{"formula": "one Nb atom on free-standing monolayer 1H-TaS2 with one S vacancy in the upper face", "xc": "RPBE on rev-vdW-DF2 geometries", "remark": "the same calculation in r2SCAN+rVV10 missed its lab check", "depth of the deepest binding site below the free-atom energy (positive if bound) [eV]": 5.40, "transition-state energy relative to the isolated atom, for passage through the sheet [eV]": -3.20, "relative energy of the deepest site (zero: adatom on pristine sheet) [eV]": 0.41, "relative energy of the pass-through transition state (zero: adatom on pristine sheet) [eV]": 2.61}
{"formula": "single In atom on freestanding 1H-MoS2 monolayer with two adjacent S column vacancies (four S atoms missing)", "xc": "rev-vdW-DF2 on r²SCAN+rVV10 geometries", "remark": "the same calculation in r2SCAN+rVV10 missed its lab check", "depth of the deepest binding site below the free-atom energy (positive if bound) [eV]": 2.68, "transition-state energy relative to the isolated atom, for passage through the sheet [eV]": 0.42, "relative energy of the deepest site (zero: adatom on pristine sheet) [eV]": -1.41, "relative energy of the pass-through transition state (zero: adatom on pristine sheet) [eV]": 1.70}
{"formula": "Cu (copper)", "sg": "Fm-3m, cubic", "case": "Al_Cu + O_i defect complex, 108 atoms in the defect-free supercell", "xc": "DFT-r2SCAN", "remark": "not checked against measurements", "binding energy of the lowest-energy configuration found (positive = attractive) [eV]": 0.661}
{"formula": "one Au atom on free-standing pristine monolayer 1H-TaS2", "xc": "RPBE on rev-vdW-DF2 geometries", "remark": "the same calculation in r2SCAN+rVV10 missed its lab check", "depth of the deepest binding site below the free-atom energy (positive if bound) [eV]": 0.93, "transition-state energy relative to the isolated atom, for passage through the sheet [eV]": 2.50}
{"formula": "single iron atom on free-standing monolayer 1H-MoS2 with O in place of both S atoms of one column", "xc": "HSE06+rVV10 on r²SCAN+rVV10 geometries", "remark": "the same calculation in r2SCAN+rVV10 missed its lab check; a site away from the opening is lower", "depth of the deepest binding site below the free-atom energy (positive if bound) [eV]": 1.21, "relative energy of the deepest site (zero: adatom on pristine sheet) [eV]": -0.18}
{"formula": "Fe adatom on freestanding h-BN (monolayer) with a four-atom pore, made by removing one N and its three neighbours, with all 6 rim atoms replaced by O", "xc": "rev-vdW-DF2 on r²SCAN+rVV10 geometries", "remark": "the same calculation in r2SCAN+rVV10 missed its lab check", "depth of the deepest binding site below the free-atom energy (positive if bound) [eV]": 0.45, "transition-state energy relative to the isolated atom, for passage through the sheet [eV]": 0.14, "relative energy of the deepest site (zero: adatom on pristine sheet) [eV]": -0.16, "relative energy of the pass-through transition state (zero: adatom on pristine sheet) [eV]": 0.44}
{"formula": "Co adatom on freestanding O-doped divacancy graphene with 4 O atoms substituted at the vacancy edge", "xc": "RPBE on r²SCAN+rVV10 geometries", "remark": "the same calculation in r2SCAN+rVV10 missed its lab check", "depth of the deepest binding site below the free-atom energy (positive if bound) [eV]": 1.04, "relative energy of the deepest site (zero: adatom on pristine sheet) [eV]": -0.90}
{"formula": "isolated C atom on suspended monolayer h-BN with one B monovacancy", "xc": "r²SCAN+rVV10", "remark": "barely checked against measurements", "energy released on binding the free atom at its most stable site [eV]": 13.26}
{"formula": "single Ru adatom on a free-standing pristine GaS monolayer", "xc": "RPBE on r²SCAN+rVV10 geometries", "remark": "the same calculation in r2SCAN+rVV10 missed its lab check", "depth of the deepest binding site below the free-atom energy (positive if bound) [eV]": 4.19}
{"formula": "one Sb atom on free-standing monolayer 1H-WS2 with one W vacancy", "xc": "HSE06+rVV10 on r²SCAN+rVV10 geometries", "remark": "the same calculation in r2SCAN+rVV10 missed its lab check", "depth of the deepest binding site below the free-atom energy (positive if bound) [eV]": 4.58, "transition-state energy relative to the isolated atom, for passage through the sheet [eV]": -1.76, "relative energy of the deepest site (zero: adatom on pristine sheet) [eV]": -4.30, "relative energy of the pass-through transition state (zero: adatom on pristine sheet) [eV]": -1.48}
{"formula": "single Al atom on freestanding 1H-MoS2 monolayer with two adjacent S column vacancies (four S atoms missing)", "xc": "r²SCAN+rVV10", "remark": "this method missed its lab check", "depth of the deepest binding site below the free-atom energy (positive if bound) [eV]": 3.31, "transition-state energy relative to the isolated atom, for passage through the sheet [eV]": -2.07, "energy change on moving one Al atom from the bulk to its most stable site [eV]": 0.42, "energy change on moving one Al atom from the bulk to the transition state for crossing the sheet [eV]": 1.67, "relative energy of the deepest site (zero: adatom on pristine sheet) [eV]": -1.74, "relative energy of the pass-through transition state (zero: adatom on pristine sheet) [eV]": -0.49}
{"formula": "one Hf atom on free-standing monolayer 1T-ZrS2 with two S vacancies, one in each face and as close as they can be", "xc": "HSE06+rVV10 on r²SCAN+rVV10 geometries", "remark": "the same calculation in r2SCAN+rVV10 missed its lab check; includes a lasting relaxation of the sheet; the empty opening is metastable; a lower state that displaces an atom of the sheet isn't counted; a site away from the opening is lower", "depth of the deepest binding site below the free-atom energy (positive if bound) [eV]": 5.88, "relative energy of the deepest site (zero: adatom on pristine sheet) [eV]": -0.49}